{"compound": "4H-CSi", "space_group": "P6_3mc", "system": "Cr incorporated on the Si sublattice (CrSi), 4H polytype, charge 0, spin 1, on the quasi-cubic site of Si, about C3v symmetry", "method": "DD-PBE0 on HSE06 geometries", "total carbon spin population [electrons]": -0.23, "total chromium spin population [electrons]": 2.12, "total silicon spin population [electrons]": 0.11}